Simulation summary

We ran r2SCAN on PdSnTe [Pca21] and found that its average Bader charge of Pd is -0.48 e, its average Bader charge of Sn is 0.68 e and its average Bader charge of Te is -0.20 e. We ran r2SCAN on PdCu5Zn6 [Cmmm, #65] and found that its average Bader charge of Pd is -0.62 e, its average Bader charge of Cu is -0.14 e and its average Bader charge of Zn is 0.22 e. We ran r2SCAN on Rb2ZrH6 [Ama2, #40] and found that its average Bader charge of Rb is 0.79 e, its average Bader charge of Zr is 2.04 e and its average Bader charge of H is -0.60 e. When KAlBr6 [P1, #1] is calculated with r²SCAN+rVV10, the average Bader charge of K is 0.86 e, the average Bader charge of Al is 2.36 e and the average Bader charge of Br is -0.54 e. When LaZnGa2 [Cmcm, #63] is calculated with r2SCAN, the average Bader charge of La is 1.36 e, the average Bader charge of Zn is -0.27 e and the average Bader charge of Ga is -0.54 e. We ran r2SCAN on Ti6AuSn [Pm-3, #200] and found that its average Bader charge of Ti is 0.72 e, its average Bader charge of Au is -2.54 e and its average Bader charge of Sn is -1.79 e. When Sc4CoZn3 [P4/mmm, #123] is calculated with r2SCAN, the average Bader charge of Sc is 1.45 e, the average Bader charge of Co is -1.62 e and the average Bader charge of Zn is -1.39 e. When Li7N2I [R3m, #160] is calculated with r2SCAN, the average Bader charge of Li is 0.86 e, the average Bader charge of N is -2.49 e and the average Bader charge of I is -1.01 e. When Zr3GeO [Cmcm, #63] is calculated with r2SCAN, the average Bader charge of Zr is 1.15 e, the average Bader charge of Ge is -1.95 e and the average Bader charge of O is -1.49 e. When Ca2Ga2GeO7 [P21] is calculated with r2SCAN, the average Bader charge of Ca is 1.66 e, the average Bader charge of Ga is 1.90 e, the average Bader charge of Ge is 2.40 e and the average Bader charge of O is -1.36 e. We ran r²SCAN+rVV10 on CuReCl6 [C2/m, #12] and found that its average Bader charge of Cu is 0.97 e, its average Bader charge of Re is 1.83 e and its average Bader charge of Cl is -0.47 e. We ran r²SCAN+rVV10 on C12H9Ag3As2N2O12 [P-1, #2] and found that its average Bader charge of Ag is 0.66 e, its average Bader charge of C is 0.10 e, its average Bader charge of As is 2.50 e, its average Bader charge of O is -0.96 e, its average Bader charge of N is 0.30 e and its average Bader charge of H is 0.31 e.